{"formula": "CaMnOSe", "sg": "Cmc2₁, #36", "xc": "r²SCAN and HSE06", "strongest infrared line [cm-1]": 329, "strongest infrared line's intensity [km/mol]": 372, "total infrared intensity [km/mol]": 1811, "highest polar longitudinal frequency [cm-1]": 570}
{"formula": "TiGeTe₆", "sg": "C2/m, #12", "case": "absolute temperature 600 K", "xc": "r²SCAN+rVV10", "cubic forces at classical thermal displacements percent of harmonic": 27, "four phonon percent of heat carrying phonons scattering": 21, "tunnelling percent of conductivity": 13}
{"formula": "α-PtO₂", "sg": "P6₃mc, #186", "xc": "r²SCAN+rVV10", "spontaneous polarisation [μC/cm²]": 0.4, "switching barrier upper bound [meV/atom]": 9.3, "polar well depth upper bound [meV/atom]": 9.3, "non-polar reference's energy above the crystal [meV/atom]": 9.3}
{"formula": "SrB₂C₂", "sg": "I4/mcm, #140", "case": "p-type transport", "xc": "r²SCAN+SOC", "remark": "The undoped crystal's own electrons and holes change the coefficient by 10 μV/K or more up to 10¹⁸ per cm³ at 600 K and up to 10¹⁹ at 900 K, and the second set's often at heavier doping and lower temperature too. Those values hang on the gap, and on giving electrons and holes the same relaxation time. r2SCAN usually makes a gap too narrow. HSE06 gives these bands a gap of 0.85 eV", "highest power factor over relaxation time (with a coefficient of at least 100 microvolt per K, 300 K) [×10¹⁰ W/(m K² s)]": 19}
{"formula": "MgSb₂F₁₂", "sg": "C2, #5", "xc": "r²SCAN+rVV10 and r²SCAN", "elastic constant (C11) [GPa]": 60.1, "elastic constant (C12) [GPa]": 12.9, "elastic constant (C13) [GPa]": 13.4, "elastic constant (C22) [GPa]": 59.8, "elastic constant (C23) [GPa]": 11.3, "elastic constant (C33) [GPa]": 56.2}
{"formula": "CaTa₂O₆", "sg": "P4₂/mnm, #136", "xc": "DFT (r2SCAN)", "rms displacement at 298 K (Ca, c) [Å]": 0.064, "rms displacement at 298 K (Ca, perpendicular to c) [Å]": 0.094, "rms displacement at 298 K (Ta, c) [Å]": 0.056, "rms displacement at 298 K (Ta, perpendicular to c) [Å]": 0.077, "rms displacement at 298 K (O, c) [Å]": 0.076, "rms displacement at 298 K (O, perpendicular to c) [Å]": 0.087}
{"formula": "Li₄Ta₃NbO₁₂", "sg": "R3, #146", "case": "p-type transport", "xc": "HSE06+SOC", "Seebeck coefficient at 300 K (doping 1e+18 per cm³) [μV/K]": 700, "Seebeck coefficient at 300 K (doping 1e+19 per cm³) [μV/K]": 502, "Seebeck coefficient at 300 K (doping 1e+20 per cm³) [μV/K]": 312, "Seebeck coefficient at 300 K (doping 1e+21 per cm³) [μV/K]": 160}
{"formula": "NdNi₂In", "sg": "Pmma, #51", "xc": "DFT (r2SCAN)", "plasma energy (a) [eV]": 3.9, "plasma energy (b) [eV]": 4.0, "plasma energy (c) [eV]": 3.3}
{"formula": "ZnFeRhO₄", "sg": "Imma, #74", "xc": "r²SCAN+U", "rms displacement at 298 K (Rh, a) [Å]": 0.055, "rms displacement at 298 K (Rh, b) [Å]": 0.052, "rms displacement at 298 K (Rh, c) [Å]": 0.057, "rms displacement at 298 K (O, a) [Å]": 0.071, "rms displacement at 298 K (O, b) [Å]": 0.070, "rms displacement at 298 K (O, c) [Å]": 0.072}
{"formula": "Sc₂GeO₅", "sg": "C2/c, #15", "case": "p-type transport", "xc": "r²SCAN+SOC", "remark": "The holes are so heavy that they may hop rather than move in bands, which the calculation assumes", "Seebeck coefficient at 600 K (doping 1e+18 per cm³) [μV/K]": 774, "Seebeck coefficient at 600 K (doping 1e+19 per cm³) [μV/K]": 575, "Seebeck coefficient at 600 K (doping 1e+20 per cm³) [μV/K]": 377, "Seebeck coefficient at 600 K (doping 1e+21 per cm³) [μV/K]": 176}
{"formula": "LiSrAs", "sg": "Pnma, #62", "case": "p-type transport", "xc": "r²SCAN+SOC", "Seebeck coefficient at 300 K (doping 1e+18 per cm³) [μV/K]": 407, "Seebeck coefficient at 300 K (doping 1e+19 per cm³) [μV/K]": 224, "Seebeck coefficient at 300 K (doping 1e+20 per cm³) [μV/K]": 97, "Seebeck coefficient at 300 K (doping 1e+21 per cm³) [μV/K]": 38}
{"formula": "La₂H₄S", "sg": "R3̄m, #166", "xc": "DFT (r2SCAN)", "isochoric specific heat at 298 K [J/(g K)]": 0.322}
{"formula": "ErPdP", "sg": "Pnma, #62", "xc": "r²SCAN+SOC", "remark": "The undoped crystal's own electrons and holes change the coefficient by 10 μV/K or more up to 10¹⁹ per cm³ at 300 K, up to 10²⁰ at 600 K and up to 10²⁰ at 900 K, and the second set's often at heavier doping and lower temperature too. Those values, of which some even have their sign reversed, hang on the overlap, and on giving electrons and holes the same relaxation time. r2SCAN can close a real gap. In the DFT code and without spin-orbit coupling, HSE06 gives these bands no gap", "undoped conductivity over relaxation time (a, 300 K) [×10¹⁸ per Ω m s]": 1.3, "undoped conductivity over relaxation time (a, 600 K) [×10¹⁸ per Ω m s]": 3.4, "undoped conductivity over relaxation time (a, 900 K) [×10¹⁸ per Ω m s]": 5.6, "undoped conductivity over relaxation time (b, 300 K) [×10¹⁸ per Ω m s]": 7.8, "undoped conductivity over relaxation time (b, 600 K) [×10¹⁸ per Ω m s]": 17, "undoped conductivity over relaxation time (b, 900 K) [×10¹⁸ per Ω m s]": 26}
{"formula": "α-SnS", "case": "conduction electrons", "xc": "r²SCAN+SOC", "remark": "The undoped crystal's own electrons and holes change the coefficient by 10 μV/K or more up to 10¹⁸ per cm³ at 600 K and up to 10¹⁹ at 900 K, and the second set's often at heavier doping and lower temperature too. Those values hang on the gap, and on giving electrons and holes the same relaxation time. r2SCAN usually makes a gap too narrow. HSE06 gives these bands a gap of 0.66 eV", "Seebeck coefficient at 300 K (doping 1e+18 per cm³) [μV/K]": -346, "Seebeck coefficient at 300 K (doping 1e+19 per cm³) [μV/K]": -163, "Seebeck coefficient at 300 K (doping 1e+20 per cm³) [μV/K]": -48}
{"formula": "BiNiO₃", "sg": "P1̄, #2", "xc": "r²SCAN+U", "rms displacement at 298 K (O, a) [Å]": 0.078, "rms displacement at 298 K (O, b) [Å]": 0.080, "rms displacement at 298 K (O, c) [Å]": 0.081}
{"formula": "alpha-RuP4", "sg": "P21/c", "case": "holes", "xc": "HSE06+SOC", "Seebeck coefficient at 300 K (doping 1e+18 per cm³) [μV/K]": 583, "Seebeck coefficient at 300 K (doping 1e+19 per cm³) [μV/K]": 386, "Seebeck coefficient at 300 K (doping 1e+20 per cm³) [μV/K]": 198, "Seebeck coefficient at 300 K (doping 1e+21 per cm³) [μV/K]": 68}